r2SCAN run on Ca₂Mg(PO₄)₂·2H₂O [P1̄], at 600 K finished: size of cubic forces relative to harmonic forces in per cent for classical thermal motion = 22, percentage contribution of four-phonon processes to the scattering of heat-carrying phonons = 19, percentage of κ_lat carried by phonon coherences = 32
r2SCAN and HSE06 run on Cu₂VO₇P [Cm] finished: single-crystal elastic constant C11 = 56.2 GPa, single-crystal elastic constant C12 = 29.9 GPa, single-crystal elastic constant C13 = 53.1 GPa, single-crystal elastic constant C22 = 212 GPa, single-crystal elastic constant C23 = 93.0 GPa, single-crystal elastic constant C33 = 167 GPa